Simulation summary

compound & space group & functional & remark & result \\
\hline
CuPS$_{4}$ & No. 15 & r2SCAN+rVV10 shifted to the HSE06 gap & - & n$_{∞}$ 2.56; electronic contribution to the dielectric constant 6.56; n at 589 nm 3.21; optical birefringence (λ → ∞) 0.705; Δn at 589 nm 1.399; photon energy hν at the 1 per micron onset of direct absorption 1.82 eV \\
Zr$_{6}$C$_{5}$O & No. 12 & r2SCAN meta-GGA & metallic, and in good metals electrons carry most of the heat & κ$_{el}$ at 300 K from the Wiedemann–Franz relation 45 W/mK; Pugh's ratio B/G 1.32; compressional wave velocity 8.28 km/s; S-wave velocity V$_{S}$ 5.08 km/s; mean sound speed 5.61 km/s; Debye temperature 712 K; glass limit of κ$_{lat}$ 1.9 W/mK \\
Pu3I7Cl & P3m1 & HSE06 hybrid DFT & - & calculated VBM–CBM gap 0.17 eV \\
Ba$_{2}$PaScAs$_{4}$ & No. 10 & r2SCAN shifted to the HSE06 gap+SOC & - & refractive index at 589 nm in a direction 53° from the a axis 3.26; refractive index for 589 nm light polarised parallel to the b-axis 3.56; refractive index n for 589 nm light polarised at 35° to the c axis 3.78 \\
BaAg4Cu3F12 & Im-3 & r2SCAN meta-GGA & - & rate of change of the band gap with pressure -50.2 meV/GPa; calculated change in band gap per unit volumetric strain 3.47 eV; calculated slope of the minimum direct gap vs. ln(V/V$_{0}$) 3.55 eV; volume dependence of the magnetic moment, ∂ln m/∂ln V 0.02; bulk modulus 69.1 GPa \\
C9H16BNS & Cc & r2SCAN+rVV10 & - & average electron effective mass 5.40 m_0 \\
FeRhIr$_{4}$ & No. 47 & r2SCAN meta-GGA & - & imaginary part of the interband dielectric function at 3 eV 19; imaginary part of the interband dielectric function at 5 eV 6.8 \\
EuCo$_{2}$P$_{2}$ & No. 139 & r2SCAN meta-GGA & - & reflectivity at 450 nm 39 %; reflectivity at 550 nm 48 %; reflectivity at 633 nm 47 %; reflectivity at 650 nm 47 % \\
Dy2Cu(SO4)2(TeO3)2 & P-1 & r2SCAN meta-GGA & - & CB effective mass m$_{e}$* at 15° from the a* direction 39 m_0 \\
Ti$_{3}$RhPt$_{2}$ & No. 123 & r2SCAN meta-GGA & - & net spin moment 0.00 μB per atom \\
C$_{12}$H$_{6}$N$_{4}$ & No. 15 & r2SCAN+rVV10 & - & m$_{h}$* along c 0.94 m_0 \\
Pb$_{2}$OI$_{2}$ & No. 12 & r2SCAN+rVV10 & - & E$_{hull}$ 40 meV atom⁻¹; cohesive energy E$_{c}$ 3.35 eV/atom; density ρ 6.74 g cm⁻³; formation energy per atom including spin-orbit coupling -0.851 eV/atom \\